Relaxed structures from a DFT study of gaseous La(OH)(OiPr)2; name: hydroxodiisopropoxolanthanum

They can include metastable forms and fragments. An ion may have rearranged or come apart. Learned potentials proposed many of the starting structures.

The neutral form of La(OH)(OiPr)2 (6 C, 15 H, 1 La and 3 O atoms, singlet), relaxed in ωB97X-D3(BJ):
25
pbc="F F F"
La -1.477 -0.543 -1.616
O -1.039 -1.45 -3.565
H -0.713 -1.856 -4.368
C 0.76 -2.395 1.339
C -0.767 -2.468 1.288
C -1.4 -1.833 2.526
O -1.238 -1.839 0.128
H 1.163 -2.916 2.223
H 1.084 -1.341 1.381
H 1.195 -2.856 0.438
H -1.059 -3.538 1.26
H -1.114 -0.77 2.591
H -1.075 -2.338 3.451
H -2.498 -1.893 2.468
C 0.929 2.22 0.365
C 0.135 2.547 -0.9
C 1.054 2.934 -2.059
O -0.667 1.456 -1.259
H 0.247 1.935 1.182
H 1.61 1.373 0.175
H 1.534 3.079 0.701
H -0.522 3.414 -0.679
H 1.664 3.819 -1.814
H 1.734 2.099 -2.297
H 0.46 3.159 -2.959

The cation of La(OH)(OiPr)2 (6 C, 15 H, 1 La and 3 O atoms, charge +1, doublet), relaxed in ωB97X-D3(BJ):
25
pbc="F F F"
La -1.776 -0.752 -1.445
O -0.555 -1.946 -2.703
H 0.097 -2.35 -3.28
C 0.464 -2.122 0.807
C -0.841 -2.125 1.588
C -0.928 -0.941 2.62
O -1.945 -1.931 0.795
H 1.314 -2.316 1.477
H 0.64 -1.139 0.337
H 0.46 -2.905 0.033
H -0.997 -3.047 2.182
H -0.827 0.019 2.094
H -0.081 -1.077 3.309
H -1.871 -0.978 3.179
C 1.339 1.716 -0.016
C 0.074 2.13 -0.757
C 0.366 2.645 -2.162
O -0.823 1.025 -0.834
H 1.102 1.348 0.994
H 1.867 0.921 -0.57
H 2.027 2.569 0.09
H -0.435 2.924 -0.181
H 1.022 3.529 -2.129
H 0.871 1.867 -2.758
H -0.566 2.935 -2.672

The anion of La(OH)(OiPr)2 (6 C, 15 H, 1 La and 3 O atoms, charge -1, doublet), relaxed in ωB97X-D3(BJ):
25
pbc="F F F"
La -1.646 -0.591 -1.756
O -0.434 -1.463 -3.403
H 0.126 -1.833 -4.084
C 0.707 -2.454 1.148
C -0.82 -2.354 1.245
C -1.239 -1.537 2.473
O -1.347 -1.803 0.088
H 1.148 -2.935 2.039
H 1.14 -1.444 1.045
H 0.99 -3.036 0.256
H -1.214 -3.388 1.381
H -0.846 -0.51 2.387
H -0.862 -1.981 3.412
H -2.337 -1.478 2.528
C 0.753 2.041 0.421
C -0.012 2.454 -0.843
C 0.953 2.87 -1.959
O -0.839 1.426 -1.269
H 0.044 1.741 1.208
H 1.399 1.174 0.2
H 1.385 2.86 0.808
H -0.627 3.345 -0.584
H 1.598 3.713 -1.653
H 1.595 2.016 -2.235
H 0.385 3.168 -2.855

The neutral form of La(OH)(OiPr) (3 C, 8 H, 1 La and 2 O atoms, doublet), relaxed in ωB97X-D3(BJ):
14
pbc="F F F"
La -1.277 -2.383 1.272
O -0.695 -3.755 -0.279
H -0.339 -4.219 -1.038
C 1.26 0.356 -0.465
C 0.208 0.739 0.573
C -0.804 1.74 0.02
O -0.46 -0.414 1.033
H 1.825 1.238 -0.809
H 1.974 -0.368 -0.04
H 0.776 -0.11 -1.339
H 0.722 1.205 1.437
H -1.328 1.308 -0.849
H -0.309 2.671 -0.302
H -1.553 1.992 0.786

The cation of La(OH)(OiPr) (3 C, 8 H, 1 La and 2 O atoms, charge +1, singlet), relaxed in ωB97X-D3(BJ):
14
pbc="F F F"
La -1.268 -2.268 1.427
O -2.097 -2.931 -0.384
H -2.387 -3.086 -1.288
C 1.536 0.119 -0.473
C 0.552 0.588 0.589
C -0.474 1.577 0.055
O -0.134 -0.554 1.134
H 2.107 0.971 -0.872
H 2.254 -0.602 -0.053
H 1 -0.356 -1.311
H 1.105 1.047 1.427
H -1.045 1.13 -0.775
H 0.025 2.482 -0.324
H -1.174 1.884 0.847

The anion of La(OH)(OiPr) (3 C, 8 H, 1 La and 2 O atoms, charge -1, singlet), relaxed in ωB97X-D3(BJ):
14
pbc="F F F"
La -1.424 -2.4 1.169
O -0.563 -3.824 -0.247
H -0.139 -4.381 -0.898
C 1.191 0.35 -0.543
C 0.186 0.712 0.555
C -0.763 1.824 0.099
O -0.536 -0.412 0.947
H 1.802 1.22 -0.841
H 1.863 -0.449 -0.191
H 0.655 -0.027 -1.431
H 0.761 1.096 1.426
H -1.341 1.487 -0.778
H -0.213 2.743 -0.171
H -1.478 2.062 0.903
